DFT results

Calculations on NaGeSbO5 in C2/c with DD-r²SCANH with spin-orbit coupling yield an excess of the least direct gap over the band gap by DD-r2SCANH of 0.00 eV.
Calculations on the zirconium iron silicide ZrFeSi in #62 with PBE yield a volume of 14.9 Å³ per atom.
With r²SCAN+rVV10, we obtain for the calcium yttrium telluride CaY2Te7 in #65 a width of the clear window above the lowest plasmon of 0.00 eV, a width of the hyperbolic range of photon energy of 1.78 eV, a chroma C* of 27, a lightness L* of 66, a redness a* of 25 and a yellowness b* of 9.
With r2SCAN, we obtain for the sodium nickel sulfide NaNi2S3 in #166 (remark: without LO-TO splitting) a highest zone-center phonon of 387 cm⁻¹.
With rev-vdW-DF2, we obtain for the lead magnesium selenide PbMgSe2 in #59 a density of 6.41 g/cm³.
Calculations on the lithium samarium selenide LiSmSe2 in #166 (carriers: both) with full matrix elements in PBEsol, on HSE06's bands yield an electron mobility from full matrix elements of 77 cm²/(V s) and a hole mobility from full matrix elements of 25 cm²/(V s).
Calculations on lithium barium fluoride in #221 (temperature: 300) with Boltzmann equation in r²SCAN yield a mean lattice thermal conductivity in r2SCAN at 300 K of 3.26 W/(m K).
With HSE06, we obtain for Li2MoO3S in Pmn21 a computed band gap of 3.80 eV.
With r2SCAN, we obtain for LiCePO in P4/nmm a formation energy of -2.14 eV per atom.
With PBEsol, we obtain for YMg2Ru2 in I4/mmm (wavelength: 633, thickness: 10) a least plasma energy over polarisations of 3.86 eV, a reflectance at 633 nm of 59 %, a plasmonic quality −ε1/ε2 at 633 nm of 0.53, a lightness L* of 74, a redness a* of 10 and a yellowness b* of 3.
With r²SCAN+rVV10, we obtain for cadmium selenate in #31 a density of 5.36 g/cm³, an energy above competing phases of -29 meV/atom and a cohesive energy of 3.60 eV/atom.
Calculations on the potassium lithium zirconium selenide K2Li2ZrSe4 in #21 with HSE06 yield a computed least direct gap of 3.31 eV.
With r²SCAN+rVV10, we obtain for tantalum digermanide in #63 a formation energy of -0.02 eV per atom.
Calculations on Nb3O7I in Ama2 (no spin) with r²SCAN+rVV10 yield a formation energy of -2.64 eV per atom.
Calculations on PtSbTe in #198 with r²SCAN+rVV10 yield a mean absorption of a small sphere in water from 700 to 1350 nm of 7.6 μm² per μm³ and a mean absorption of a small sphere in water from 400 to 700 nm of 10.1 μm² per μm³.
With LDA, we obtain for cubic Ti3Sb a density of 6.66 g/cm³ and a states at Fermi level of 1.70 per eV per atom.
With r²SCAN+rVV10, we obtain for the potassium yttrium iodide KYI3 in #182 a computed band gap of 0.00 eV.
With r2SCAN, we obtain for AgPbScS3 in Imm2 a static dielectric constant of 33.1.
Calculations on the calcium yttrium silicide CaYSi2 in #38 with r2SCAN yield a spin polarisation of the current, negative for the minority spin of 0.0 %.
With a calculation of effective masses (r²SCAN on HSE06's structure, without spin-orbit coupling), we obtain for Ca2ScAsS2 in #139 a distance from the holes' edge to the other spin's of 0.00 eV and a mean mass of the heavier carrier in r2SCAN of 0.16 mₑ.
In experiments on BP (F-43m), the static permittivity is 11 (zincblende, 300 K). Calculations on zinc-blende BP in F-43m with HSE06 yield a static dielectric constant of 8.4.
With r²SCAN+rVV10, we obtain for CuIn4 in P4/mmm a magnetic moment of 0.00 μB per atom.
With r2SCAN, we obtain for Cs2ZnSiTe4 in #5 a formation energy of -0.79 eV per atom.
With r2SCAN, we obtain for AlAsO4 in I41md an electron effective mass of 0.35 electron masses.